Relaxed structures from a DFT study of interstitial C in MgZn7Se8 (F-43m)

They can include metastable forms and reference structures, such as a clean host or a free molecule. Learned potentials proposed many of the starting structures, and made any amorphous part.

A periodic cell (CMg8Se64Zn56, charge -1, atomic moments summing to 0.5 μB), relaxed in r2SCAN:
129
Lattice="-11.4043 0 11.4043 0 11.4043 11.4043 -11.4043 11.4043 0" pbc="T T T"
Zn -2.876 2.865 0.026
Mg -5.706 5.702 0.009
Zn -8.554 8.562 0.012
Mg -11.397 11.402 0.007
Zn -2.883 0.032 2.86
Zn -0.008 2.856 2.855
Zn -8.529 5.694 2.864
Zn -2.868 5.718 2.878
Zn -11.374 8.533 2.896
Zn -5.711 8.57 2.869
Zn -8.549 11.422 2.873
Se -4.298 4.28 4.281
Se -7.126 7.125 4.279
Se -10 10.003 4.278
Se -12.854 12.853 4.285
Mg -5.71 0.01 5.707
Zn -8.529 2.869 5.688
Zn -2.869 2.878 5.716
Mg -0.009 5.696 5.699
Zn -8.617 8.521 5.653
Zn -14.265 8.566 5.713
Zn -11.437 11.419 5.705
Mg -5.687 11.379 5.744
Zn -8.554 14.256 5.705
Zn -5.661 5.751 5.752
Zn -2.899 8.545 5.797
Se -7.127 4.278 7.125
Se -9.991 7.145 7.145
Se -12.846 9.985 7.143
Se -7.319 9.985 7.056
Se -10.035 12.87 7.111
Se -4.395 7.219 7.218
Se -15.66 12.871 7.172
Se -12.906 15.689 7.169
Zn -11.366 2.897 8.533
Zn -8.618 5.652 8.525
Zn -2.902 5.8 8.544
Zn -8.599 11.454 8.534
Zn -11.453 14.289 8.546
Zn -8.556 0.014 8.56
Zn -5.711 2.872 8.568
Zn -14.261 5.708 8.56
Zn -17.112 8.563 8.563
Zn -11.405 8.561 8.561
Zn -14.27 11.422 8.565
Zn -5.704 14.229 8.574
Zn -6.128 8.783 8.79
Se -3.416 9.608 9.592
Se -15.647 15.666 9.948
Se -9.993 4.273 10.006
Se -7.318 7.05 9.988
Se -12.844 7.136 9.986
Se -9.951 9.947 9.951
Se -15.689 9.985 9.989
C -5.227 9.995 10.003
Se -18.534 12.838 9.99
Se -12.875 12.87 9.957
Se -7.191 12.871 9.963
Se -9.956 15.655 9.954
Se -12.684 18.415 9.986
Zn -5.745 11.309 11.308
Zn -11.431 5.704 11.418
Mg -5.691 5.74 11.39
Zn -14.268 8.561 11.417
Zn -17.113 11.418 11.417
Mg -11.405 11.407 11.408
Zn -19.953 14.269 11.423
Zn -14.27 14.272 11.409
Zn -8.564 14.257 11.401
Zn -11.326 17.033 11.43
Zn -8.594 8.532 11.456
Zn -13.985 19.886 11.516
Se -18.537 9.99 12.841
Se -15.689 12.839 12.84
Se -4.311 12.786 12.78
Se -12.838 15.679 12.841
Se -15.614 18.606 12.837
Se -12.852 4.286 12.855
Se -10.03 7.108 12.872
Se -15.66 7.17 12.872
Se -12.874 9.951 12.87
Se -7.193 9.965 12.873
Se -21.339 12.871 12.878
Se -9.96 12.872 12.872
Se -7.161 15.641 12.864
Se -18.547 15.666 12.864
Se -9.956 18.523 12.851
Se -12.785 21.389 12.974
Zn -5.705 8.581 14.231
Zn -5.684 14.238 14.231
Zn -8.554 5.703 14.259
Zn -11.449 8.546 14.288
Zn -14.267 11.409 14.267
Zn -8.561 11.406 14.258
Zn -17.12 14.264 14.267
Zn -11.418 14.259 14.257
Zn -14.274 17.122 14.251
Se -7.157 12.868 15.641
Se -21.348 15.644 15.648
Se -9.946 15.644 15.642
Se -12.903 7.167 15.69
Se -15.641 9.942 15.662
Se -9.954 9.956 15.657
Se -12.835 12.837 15.679
Se -18.544 12.86 15.675
Se -15.678 15.679 15.684
Se -18.51 18.524 15.67
Se -12.879 18.564 15.659
Se -15.656 21.355 15.658
Zn -11.325 11.427 17.035
Zn -14.273 14.244 17.12
Zn -17.104 17.106 17.107
Mg -11.427 17.086 17.089
Zn -19.935 19.953 17.094
Se -12.68 9.976 18.421
Se -9.952 12.851 18.522
Se -18.511 15.667 18.528
Se -21.311 18.535 18.539
Se -15.687 18.537 18.54
Se -15.611 12.832 18.607
Se -12.878 15.651 18.563
Se -18.567 21.354 18.573
Zn -13.968 11.527 19.884
Zn -22.772 19.926 19.934
Zn -19.933 17.095 19.954
Se -21.345 21.346 21.348
Se -12.771 12.974 21.393
Se -15.654 15.653 21.353
Se -18.564 18.57 21.358

A periodic cell (CMg4Se32Zn28, atomic moments summing to 1.2 μB), relaxed in r2SCAN:
65
Lattice="0 11.4043 0 -11.4043 0 0 0 0 11.4043" pbc="T T T"
Se -9.853 1.409 1.343
Se -4.323 1.447 1.318
Se -1.45 4.324 1.319
Se -1.409 9.857 1.335
Se -9.954 7.113 1.414
Se -7.116 9.955 1.409
Se -7.145 4.251 1.452
Se -4.245 7.149 1.456
Zn -2.739 0.066 2.583
Zn -0.075 2.734 2.585
Zn -5.703 2.819 2.82
Zn -2.826 5.698 2.824
Zn -0.005 8.526 2.816
Zn -8.528 11.399 2.823
Zn -8.588 5.651 2.857
Zn -5.657 8.585 2.854
C -1.401 1.379 3.245
Se -10.033 4.131 4.138
Se -4.125 10.032 4.129
Se -7.147 1.442 4.225
Se -4.268 4.268 4.25
Se -7.125 7.127 4.225
Se -1.442 7.147 4.221
Se -9.967 9.964 4.246
Se -1.338 1.485 5.066
Zn -8.588 2.833 5.634
Mg -11.391 5.643 5.636
Zn -2.848 8.576 5.629
Mg -5.641 11.387 5.631
Zn -5.718 5.71 5.659
Zn -8.535 8.527 5.672
Zn -3.034 3.041 5.946
Zn -11.197 11.187 5.953
Se -7.142 4.266 7.06
Se -9.939 7.116 7.093
Se -4.269 7.139 7.062
Se -7.115 9.938 7.089
Se -9.877 1.417 7.196
Se -4.307 1.428 7.223
Se -1.429 4.318 7.234
Se -1.431 9.88 7.189
Zn -5.761 2.866 8.545
Zn -8.537 5.692 8.507
Zn -5.701 8.53 8.504
Zn -11.387 2.832 8.571
Zn -2.869 5.759 8.552
Zn -11.363 8.465 8.554
Zn -8.465 11.358 8.556
Zn -2.845 11.377 8.576
Se -1.453 1.448 9.941
Se -4.279 4.277 9.884
Se -7.144 7.141 9.905
Se -9.898 9.898 9.899
Se -7.117 1.414 9.966
Se -9.947 4.282 9.951
Se -1.415 7.117 9.966
Se -4.286 9.942 9.955
Zn -2.888 2.882 11.336
Mg -11.359 11.363 11.341
Zn -8.507 2.871 11.37
Zn -11.373 5.712 11.369
Mg -5.703 5.709 11.394
Zn -8.529 8.519 11.387
Zn -2.865 8.504 11.369
Zn -5.717 11.375 11.368

A periodic cell (CMg4Se32Zn28, charge +4), relaxed in HSE06:
65
Lattice="0 11.4043 0 -11.4043 0 0 0 0 11.4043" pbc="T T T"
Se -9.893 1.42 1.415
Se -7.134 4.245 1.416
Se -9.95 7.117 1.438
Se -4.239 7.146 1.425
Se -7.12 9.949 1.442
Se -1.411 9.897 1.407
Se -3.92 1.66 1.65
Se -1.658 3.921 1.656
C -2.439 2.438 2.436
Zn -8.482 5.712 2.825
Zn -11.403 8.515 2.834
Zn -5.714 8.486 2.833
Zn -8.52 11.402 2.839
Zn -10.98 2.9 2.889
Zn -2.884 10.966 2.9
Zn -3.047 5.862 3.044
Zn -5.877 3.051 3.053
Se -1.652 1.657 3.916
Se -7.149 1.426 4.242
Se -1.428 7.147 4.235
Se -9.947 9.947 4.213
Se -9.834 4.333 4.319
Se -7.147 7.147 4.269
Se -4.333 9.839 4.329
Se -4.388 4.388 4.385
Zn -8.494 2.835 5.714
Mg -11.378 5.742 5.724
Zn -8.54 8.539 5.712
Zn -2.839 8.483 5.712
Mg -5.736 11.389 5.733
Zn -5.812 5.811 5.808
Zn -3.056 3.048 5.871
Zn -11.038 11.034 6.022
Se -9.953 1.443 7.116
Se -4.246 1.426 7.146
Se -1.421 4.245 7.128
Se -7.146 4.272 7.14
Se -4.273 7.145 7.145
Se -1.447 9.948 7.115
Se -9.941 7.18 7.176
Se -7.177 9.943 7.173
Zn -5.718 2.837 8.488
Zn -0.003 2.843 8.514
Zn -8.539 5.712 8.534
Zn -2.827 5.71 8.479
Zn -5.717 8.539 8.536
Zn -2.842 11.4 8.515
Zn -11.397 8.558 8.558
Zn -8.56 11.396 8.555
Se -4.323 4.333 9.83
Se -7.118 1.443 9.948
Se -1.42 1.419 9.889
Se -9.944 4.217 9.939
Se -1.442 7.117 9.946
Se -7.181 7.18 9.937
Se -4.218 9.946 9.943
Se -9.954 9.956 9.95
Zn -2.915 2.877 10.975
Zn -11.035 6.019 11.031
Zn -6.026 11.033 11.034
Mg -11.394 0.002 11.39
Zn -8.517 2.841 11.401
Mg -5.728 5.742 11.375
Zn -2.839 8.515 11.401
Zn -8.562 8.558 11.393

A periodic cell (CMg4Se32Zn28, charge +3, net moment 1 μB), relaxed in HSE06:
65
Lattice="0 11.4043 0 -11.4043 0 0 0 0 11.4043" pbc="T T T"
Zn -8.515 2.854 0.012
Zn -2.852 8.515 0.013
Se -9.896 1.427 1.419
Se -7.135 4.246 1.435
Se -9.958 7.117 1.445
Se -4.242 7.147 1.446
Se -1.416 9.901 1.412
Se -7.123 9.956 1.448
Se -3.977 1.658 1.653
Se -1.672 3.977 1.668
C -2.434 2.424 2.43
Zn -8.49 5.699 2.836
Zn -5.707 8.493 2.845
Zn -0.017 8.515 2.849
Zn -8.52 0.016 2.852
Zn -11.056 2.881 2.884
Zn -2.881 11.04 2.882
Zn -5.769 2.964 2.96
Zn -2.971 5.768 2.968
Se -1.657 1.657 3.973
Se -7.146 1.45 4.24
Se -1.45 7.148 4.239
Se -9.944 9.945 4.218
Se -9.865 4.32 4.308
Se -7.143 7.14 4.274
Se -4.322 9.868 4.318
Se -4.365 4.361 4.362
Mg -5.732 0.006 5.729
Zn -8.498 2.849 5.701
Mg -11.396 5.739 5.722
Zn -8.536 8.536 5.712
Zn -2.851 8.492 5.704
Zn -2.965 2.963 5.765
Zn -5.775 5.772 5.77
Zn -11.059 11.054 6.002
Se -9.956 1.449 7.114
Se -4.244 1.451 7.143
Se -1.439 4.245 7.131
Se -7.143 4.279 7.138
Se -4.279 7.14 7.139
Se -1.453 9.957 7.118
Se -9.947 7.181 7.174
Se -7.174 9.95 7.17
Zn -2.856 0.016 8.516
Zn -5.706 2.85 8.494
Zn -0.016 2.854 8.512
Zn -8.538 5.716 8.533
Zn -2.84 5.699 8.486
Zn -5.717 8.536 8.532
Zn -0.001 8.56 8.561
Zn -8.56 11.402 8.556
Se -1.422 1.426 9.893
Se -9.941 4.222 9.937
Se -4.311 4.32 9.861
Se -7.179 7.18 9.944
Se -4.223 9.944 9.94
Se -7.119 1.449 9.952
Se -1.448 7.118 9.953
Se -9.957 9.959 9.953
Zn -2.892 2.876 11.052
Zn -11.061 5.994 11.056
Zn -6.007 11.054 11.054
Mg -11.402 0.01 11.4
Mg -5.726 5.74 11.392
Zn -8.566 8.558 11.4

A periodic cell (CMg4Se32Zn28, charge +2), relaxed in HSE06:
65
Lattice="0 11.4043 0 -11.4043 0 0 0 0 11.4043" pbc="T T T"
Zn -5.69 0.007 0.026
Zn -2.907 2.904 0.037
Zn -0.008 5.683 0.039
Mg -0.112 0.104 0.108
Zn -8.512 2.856 0.054
Zn -2.725 8.53 0.152
Zn -8.795 8.777 0.181
Se -7.104 4.309 1.416
Se -1.436 4.276 1.45
Se -4.296 7.179 1.435
Se -7.116 9.988 1.432
Se -4.287 1.436 1.451
Se -9.919 1.476 1.489
Se -9.958 7.1 1.453
Se -1.437 9.981 1.587
Zn -2.909 5.687 2.821
Zn -8.515 0.036 2.87
Zn -2.907 0.018 2.926
Zn -0.006 2.848 2.871
Zn -5.697 2.863 2.869
Zn -8.513 5.669 2.866
Zn -11.357 8.561 2.873
Zn -5.71 8.553 2.876
Se -9.919 4.229 4.244
Se -1.45 7.144 4.152
Se -7.109 1.417 4.307
Se -1.435 1.431 4.296
Se -4.29 4.282 4.297
Se -7.123 7.127 4.309
Se -4.3 9.937 4.311
Se -9.954 10.014 4.285
Mg -0.117 5.606 5.612
Zn -8.8 8.334 5.57
Zn -2.735 8.586 5.604
Zn -0.001 0.021 5.705
Zn -2.911 2.801 5.708
Zn -8.513 2.853 5.689
Zn -5.695 5.707 5.725
Mg -5.775 11.287 5.841
Se -3.996 7.002 7.016
Se -9.951 1.438 7.117
Se -1.446 4.143 7.149
Se -7.119 4.295 7.142
Se -10.151 7.103 7.123
Se -1.418 10.013 7.117
Se -4.3 1.413 7.192
Se -7.513 9.733 7.379
Zn -8.797 5.551 8.351
Zn -2.727 0.129 8.542
Zn -11.357 2.859 8.564
Zn -5.712 2.85 8.573
Zn -2.736 5.583 8.598
Zn -0.11 8.548 8.574
C -6.682 8.573 8.564
Zn -4.744 8.582 8.582
Zn -8.794 0.155 8.793
Se -7.488 7.382 9.731
Se -4.298 4.288 9.949
Se -7.119 1.414 10.003
Se -1.442 1.577 9.985
Se -9.956 4.271 10.028
Se -1.427 7.1 10.03
Se -10.14 9.996 10.017
Se -3.972 10.134 10.152
Mg -5.757 5.837 11.291

A periodic cell (CMg4Se32Zn28, charge +1, net moment 1 μB), relaxed in HSE06:
65
Lattice="0 11.4043 0 -11.4043 0 0 0 0 11.4043" pbc="T T T"
Se -4.319 1.474 1.35
Se -1.486 4.327 1.339
Se -9.915 1.421 1.366
Se -7.175 4.267 1.436
Se -9.981 7.127 1.405
Se -4.265 7.179 1.443
Se -1.421 9.926 1.369
Se -7.132 9.979 1.408
Zn -2.769 0.091 2.638
Zn -0.089 2.781 2.604
Zn -8.537 0.017 2.818
Zn -5.747 2.843 2.812
Zn -8.604 5.672 2.844
Zn -2.85 5.743 2.82
Zn -0.026 8.532 2.809
Zn -5.672 8.608 2.846
C -1.434 1.435 3.415
Se -10.05 4.158 4.141
Se -4.152 10.054 4.147
Se -7.173 1.465 4.225
Se -4.334 4.332 4.225
Se -7.139 7.144 4.213
Se -1.465 7.17 4.225
Se -9.95 9.947 4.224
Se -1.314 1.568 5.144
Zn -8.599 2.867 5.629
Mg -11.4 5.685 5.627
Zn -2.88 8.581 5.63
Mg -5.686 11.402 5.625
Zn -5.765 5.758 5.674
Zn -8.524 8.523 5.674
Zn -11.049 11.027 6.05
Zn -3.257 3.247 6.057
Se -7.174 4.289 7.067
Se -9.96 7.146 7.101
Se -4.295 7.168 7.072
Se -7.144 9.961 7.098
Se -9.924 1.44 7.176
Se -4.329 1.446 7.205
Se -1.458 4.34 7.209
Se -1.459 9.924 7.172
Zn -8.566 5.716 8.517
Zn -5.722 8.563 8.518
Zn -2.86 0.013 8.584
Zn -5.804 2.886 8.558
Zn -0.021 2.856 8.574
Zn -2.895 5.801 8.568
Zn -11.396 8.485 8.562
Zn -8.486 11.385 8.567
Se -1.478 1.477 9.944
Se -9.985 4.295 9.944
Se -4.302 4.294 9.883
Se -7.17 7.168 9.908
Se -9.923 9.916 9.891
Se -7.139 1.435 9.986
Se -1.443 7.143 9.988
Se -4.299 9.982 9.953
Zn -2.92 2.906 11.331
Mg -11.38 11.381 11.318
Zn -8.555 2.889 11.373
Zn -11.397 5.72 11.376
Mg -5.727 5.733 11.39
Zn -8.55 8.542 11.393
Zn -2.885 8.56 11.384
Zn -5.722 11.395 11.386

A periodic cell (CMg4Se32Zn28, net moment 2 μB), relaxed in HSE06 with forces of up to 0.21 eV/Å left:
65
Lattice="0 11.4043 0 -11.4043 0 0 0 0 11.4043" pbc="T T T"
Se -4.255 1.378 1.318
Se -7.247 4.294 1.33
Se -1.38 4.252 1.322
Se -4.293 7.251 1.338
Se -9.999 7.155 1.416
Se -7.157 9.992 1.412
Se -1.45 9.966 1.45
Se -9.963 1.454 1.454
Zn -5.637 2.961 2.584
Zn -2.969 5.629 2.588
Zn -2.883 0 2.821
Zn -0.006 2.876 2.826
Zn -8.581 5.697 2.815
Zn -5.709 8.576 2.823
Zn -8.523 0.052 2.856
Zn -0.058 8.522 2.86
C -4.323 4.3 3.257
Se -7.072 1.577 4.134
Se -1.572 7.07 4.141
Se -1.434 1.431 4.245
Se -9.965 4.265 4.228
Se -7.148 7.142 4.244
Se -9.983 9.985 4.22
Se -4.265 9.961 4.229
Se -4.213 4.362 5.066
Mg -5.722 0.062 5.628
Zn -8.534 2.853 5.631
Mg -0.061 5.719 5.636
Zn -2.863 8.522 5.636
Zn -8.58 8.577 5.667
Zn -11.398 11.393 5.656
Zn -2.653 2.657 5.949
Zn -5.92 5.918 5.95
Se -9.968 1.431 7.063
Se -9.988 7.162 7.088
Se -7.161 9.991 7.085
Se -1.433 9.968 7.064
Se -4.28 1.389 7.217
Se -7.22 4.269 7.185
Se -1.381 4.276 7.229
Se -4.277 7.225 7.197
Zn -8.571 0 8.501
Zn -0.008 8.565 8.503
Zn -2.838 11.345 8.547
Zn -11.343 2.834 8.551
Zn -5.725 2.857 8.573
Zn -8.634 5.739 8.552
Zn -2.865 5.716 8.572
Zn -5.746 8.635 8.556
Se -1.421 1.421 9.889
Se -4.258 4.254 9.945
Se -7.204 7.202 9.904
Se -9.967 9.964 9.908
Se -7.164 1.416 9.953
Se -9.992 4.29 9.964
Se -1.419 7.159 9.951
Se -4.292 9.992 9.964
Zn -2.823 2.816 11.337
Mg -5.742 5.747 11.344
Zn -8.606 2.836 11.366
Zn -11.395 5.732 11.37
Zn -8.585 8.574 11.39
Zn -2.832 8.603 11.365
Mg -11.397 11.403 11.395
Zn -5.734 11.389 11.369

A periodic cell (CMg4Se32Zn28, charge -1, net moment 1 μB), relaxed in HSE06 with forces of up to 0.15 eV/Å left:
65
Lattice="0 11.4043 0 -11.4043 0 0 0 0 11.4043" pbc="T T T"
Mg -0.015 0.019 0.008
Zn -8.57 2.871 0.021
Zn -2.92 2.876 0.034
Zn -11.377 5.644 0.025
Zn -8.619 8.553 0.071
Zn -2.593 8.488 0.16
Se -4.341 1.391 1.39
Se -1.466 4.29 1.449
Se -9.971 1.479 1.479
Se -7.153 4.274 1.455
Se -10.036 7.108 1.487
Se -4.24 7.208 1.452
Se -7.195 9.994 1.465
Se -1.385 10.016 1.585
Zn -5.717 2.842 2.834
Zn -5.74 8.595 2.85
Zn -8.565 0.018 2.865
Zn -2.92 0.031 2.877
Zn -0.04 2.864 2.862
Zn -8.555 5.705 2.866
Zn -2.906 5.714 2.874
Zn -0.027 8.532 2.941
Se -7.157 1.469 4.263
Se -1.471 1.459 4.284
Se -9.971 4.258 4.252
Se -4.318 4.277 4.291
Se -7.116 7.114 4.275
Se -1.534 7.162 4.293
Se -9.988 9.995 4.253
Se -4.283 9.963 4.28
Zn -11.384 0.035 5.64
Zn -8.609 8.52 5.639
Zn -8.555 2.872 5.704
Zn -2.905 2.862 5.736
Mg -0.057 5.694 5.694
Mg -5.725 0.003 5.752
Zn -5.66 5.762 5.759
Zn -2.935 8.551 5.802
Se -1.324 9.984 7.034
Se -10.039 1.492 7.103
Se -7.117 4.281 7.113
Se -9.966 7.125 7.124
Se -7.351 10.01 7.056
Se -4.248 1.435 7.216
Se -1.536 4.301 7.168
Se -4.421 7.247 7.239
Zn -8.632 0.067 8.549
Zn -2.612 0.113 8.499
Zn -0.038 2.931 8.53
Zn -8.608 5.641 8.525
Zn -11.393 8.54 8.542
Zn -5.741 2.846 8.593
Zn -2.939 5.809 8.556
Zn -6.158 8.81 8.788
Se -3.436 9.566 9.615
Se -7.216 1.479 9.984
Se -1.407 1.577 10.005
Se -9.992 4.251 9.989
Se -4.279 4.279 9.956
Se -1.328 7.039 9.981
Se -7.336 7.069 10.004
Se -9.974 9.963 9.959
C -5.231 10.024 9.983
Zn -5.75 11.332 11.297
Mg -5.713 5.76 11.4

A periodic cell (CMg4Se32Zn28, charge -2), relaxed in HSE06:
65
Lattice="0 11.4043 0 -11.4043 0 0 0 0 11.4043" pbc="T T T"
Zn -5.62 11.38 0.007
Mg -11.297 0.012 0.078
Zn -8.528 2.846 0.051
Zn -2.872 2.882 0.099
Se -7.236 10.015 1.326
Se -1.371 4.291 1.427
Se -4.245 7.1 1.386
Se -9.973 7.162 1.445
Se -4.225 1.386 1.485
Se -7.121 4.221 1.516
Se -1.415 9.94 1.474
Se -9.867 1.468 1.57
Zn -5.943 8.402 2.592
Zn -2.875 5.622 2.797
Zn -5.695 2.751 2.912
Zn -0.018 2.834 2.916
Zn -8.592 5.67 2.85
Zn -11.381 8.605 2.932
Zn -2.788 11.313 3.001
Zn -8.49 11.393 3.004
Se -4.509 9.786 3.869
Se -1.407 7.006 4.159
Se -9.899 4.205 4.287
Se -4.263 4.24 4.287
Se -7.178 7.089 4.269
Se -6.961 1.309 4.412
Se -1.351 1.416 4.352
Se -10.011 10.041 4.399
Zn -3.208 8.11 5.318
Zn -8.422 2.799 5.678
Zn -2.808 2.819 5.746
Zn -5.761 5.615 5.681
Mg -11.325 5.709 5.748
Zn -8.541 8.587 5.729
Mg -5.166 11.191 5.883
Se -2.591 10.168 6.123
Zn -11.397 11.37 6.204
Se -4.349 6.959 7.149
Se -7.056 9.979 7.142
Se -9.812 1.54 7.228
Se -1.38 4.249 7.192
Se -7.164 4.3 7.169
Se -10.008 7.285 7.202
Se -4.126 1.556 7.35
C -1.19 10.432 7.459
Zn -0.275 8.942 8.328
Zn -8.584 5.81 8.536
Zn -5.602 8.601 8.544
Zn -8.446 0.017 8.596
Zn -2.371 0.056 8.65
Zn -11.3 2.91 8.631
Zn -5.678 2.912 8.577
Zn -2.786 5.69 8.589
Se -7.129 7.209 9.934
Se -1.381 7.208 9.918
Se -9.961 9.993 9.89
Se -4.161 10.048 9.946
Se -7.059 1.462 10.035
Se -4.213 4.274 9.998
Se -9.9 4.363 10.046
Se -1.304 1.626 10.162
Zn -8.629 8.579 11.321
Mg -5.745 5.679 11.381
Zn -0.014 5.784 11.391
Zn -2.838 8.559 11.381

A periodic cell (CMg4Se32Zn28, charge +2, net moment 2 μB), relaxed in HSE06 with forces of up to 0.24 eV/Å left:
65
Lattice="0 11.4043 0 -11.4043 0 0 0 0 11.4043" pbc="T T T"
Zn -5.713 0.003 0.008
Zn -8.552 2.849 0.009
Zn -8.555 8.557 0
Zn -2.866 8.55 0.018
Se -4.279 1.446 1.44
Se -7.168 4.303 1.443
Se -1.442 4.252 1.412
Se -10.014 7.142 1.356
Se -7.126 9.978 1.428
Se -1.472 9.976 1.426
Se -9.937 1.453 1.453
Se -4.255 7.163 1.467
Zn -5.935 2.678 2.681
Zn -8.553 0.003 2.849
Zn -0.016 2.824 2.827
Zn -8.691 5.687 2.785
Zn -2.686 5.842 2.757
Zn -11.354 8.629 2.773
Zn -5.697 8.561 2.843
Zn -2.866 11.385 2.849
Se -9.985 4.222 4.225
Se -7.351 7.243 4.162
Se -1.31 7.199 4.195
Se -4.255 9.937 4.24
Se -7.173 1.445 4.303
Se -1.444 1.418 4.254
Se -10.014 10.043 4.26
Se -3.969 4.446 4.433
Zn -2.69 8.633 5.548
Mg -5.658 0.001 5.7
Zn -8.694 2.778 5.69
Mg -11.372 5.704 5.696
Zn -6.534 5.691 5.709
C -4.534 5.684 5.681
Zn -8.692 8.616 5.718
Zn -0.049 11.397 5.7
Zn -2.689 2.763 5.841
Se -3.969 6.93 6.917
Se -10.016 1.355 7.145
Se -7.171 9.962 7.1
Se -1.452 9.979 7.143
Se -4.256 1.47 7.156
Se -1.308 4.203 7.193
Se -9.991 7.178 7.179
Se -7.357 4.147 7.257
Zn -2.87 0.017 8.544
Zn -11.355 2.774 8.626
Zn -5.697 2.826 8.576
Zn -2.694 5.551 8.629
Zn -8.696 5.715 8.621
Zn -0.021 8.576 8.578
Zn -8.554 11.395 8.559
Zn -5.964 8.761 8.766
Se -4.257 4.244 9.932
Se -9.94 9.949 9.949
Se -7.13 1.423 9.983
Se -1.48 1.433 9.967
Se -10.017 4.258 10.043
Se -7.178 7.1 9.962
Se -1.453 7.145 9.973
Se -4.275 9.974 9.968
Mg -11.39 0.007 11.397
Zn -2.87 2.853 11.383
Mg -5.658 5.705 11.4
Zn -0.05 5.706 11.399

A periodic cell (CMg4Se32Zn28, charge +2), relaxed in HSE06 with forces of up to 0.13 eV/Å left:
65
Lattice="0 11.4043 0 -11.4043 0 0 0 0 11.4043" pbc="T T T"
Zn -5.718 0.003 0.009
Zn -8.538 2.843 0.016
Zn -2.888 8.55 0.021
Se -10.021 7.149 1.331
Se -9.934 1.45 1.448
Se -4.293 1.447 1.445
Se -1.455 4.248 1.416
Se -7.156 4.299 1.45
Se -7.117 9.973 1.432
Se -1.493 9.979 1.422
Se -4.249 7.147 1.496
Zn -5.885 2.737 2.737
Zn -11.33 8.658 2.744
Zn -8.538 0.012 2.843
Zn -0.013 2.818 2.82
Zn -8.701 5.686 2.758
Zn -2.628 5.869 2.762
Zn -2.888 11.38 2.85
Zn -5.716 8.543 2.86
Se -7.426 7.266 4.139
Se -1.455 1.419 4.245
Se -9.978 4.209 4.209
Se -1.253 7.216 4.179
Se -7.16 1.453 4.297
Se -4.248 9.906 4.256
Se -10.018 10.07 4.252
Se -3.952 4.476 4.487
Zn -2.633 8.626 5.528
Mg -5.652 0.002 5.697
Zn -8.701 2.756 5.688
Mg -11.338 5.705 5.695
Zn -6.648 5.693 5.695
C -4.709 5.686 5.673
Zn -8.703 8.643 5.719
Zn -0.065 11.398 5.699
Zn -2.621 2.759 5.875
Se -3.964 6.875 6.886
Se -10.022 1.332 7.148
Se -4.247 1.495 7.143
Se -7.162 9.96 7.103
Se -1.463 9.977 7.15
Se -1.246 4.187 7.21
Se -9.983 7.193 7.193
Se -7.418 4.134 7.271
Zn -2.891 0.017 8.548
Zn -5.71 2.848 8.555
Zn -2.626 5.524 8.63
Zn -8.704 5.716 8.644
Zn -0.017 8.582 8.584
Zn -8.542 11.392 8.563
Zn -11.331 2.747 8.655
Zn -5.918 8.703 8.704
Se -4.247 4.26 9.906
Se -7.12 1.429 9.976
Se -1.499 1.429 9.971
Se -7.167 7.105 9.956
Se -1.462 7.155 9.975
Se -9.937 9.953 9.952
Se -4.293 9.967 9.966
Se -10.02 4.254 10.069
Mg -11.396 0.005 11.398
Zn -2.89 2.851 11.384
Mg -5.652 5.704 11.402
Zn -0.065 5.705 11.4
Zn -8.542 8.563 11.396

A periodic cell (CMg4Se32Zn28), relaxed in HSE06 with forces of up to 0.20 eV/Å left:
65
Lattice="0 11.4043 0 -11.4043 0 0 0 0 11.4043" pbc="T T T"
Zn -2.751 2.893 0.045
Zn -0.038 5.736 0.004
Zn -8.51 8.653 0.045
Zn -5.663 11.366 0.004
Se -9.961 1.443 1.327
Se -7.079 4.324 1.312
Se -4.165 1.376 1.355
Se -10.03 7.24 1.351
Se -1.388 4.321 1.505
Se -4.216 7.187 1.457
Se -7.083 10.02 1.506
Se -1.437 9.968 1.461
Zn -5.54 2.899 2.607
Zn -8.503 5.868 2.601
Zn -8.637 0.025 2.791
Zn -11.381 2.77 2.788
Zn -2.868 5.752 2.911
Zn -5.65 8.541 2.907
Zn -0.022 8.573 2.887
Zn -2.829 11.385 2.889
Se -7.24 1.724 3.958
Se -9.685 4.172 3.951
Se -4.311 4.252 4.236
Se -7.153 7.098 4.23
Se -1.398 1.447 4.283
Se -1.399 7.139 4.307
Se -9.956 10 4.283
Se -4.267 10.011 4.307
C -8.035 3.382 4.764
Zn -6.59 4.82 5.09
Mg -5.808 0.18 5.594
Mg -11.23 5.598 5.591
Zn -11.396 0.006 5.692
Zn -2.86 2.888 5.694
Zn -8.517 8.541 5.697
Zn -2.884 8.523 5.792
Zn -8.502 2.904 6.597
Se -4.338 7.06 7.02
Se -4.269 1.483 7.125
Se -1.393 4.288 7.083
Se -9.92 7.126 7.125
Se -7.11 10.008 7.083
Se -1.403 9.998 7.12
Se -10.073 1.327 7.342
Se -6.928 4.468 7.565
Zn -2.841 5.815 8.433
Zn -5.587 8.555 8.434
Zn -2.864 0.007 8.514
Zn -11.389 8.537 8.512
Zn -0.071 2.916 8.616
Zn -8.478 11.329 8.616
Zn -5.538 2.843 8.727
Zn -8.557 5.855 8.727
Se -1.485 1.46 9.939
Se -9.94 9.919 9.937
Se -7.078 1.403 10.008
Se -9.999 4.324 10.007
Se -4.065 4.308 9.981
Se -1.412 7.155 9.954
Se -7.096 7.334 9.983
Se -4.249 9.985 9.954
Mg -5.615 5.787 11.292
Mg -0.027 11.375 11.326
Zn -8.516 2.886 11.364
Zn -2.824 8.577 11.393
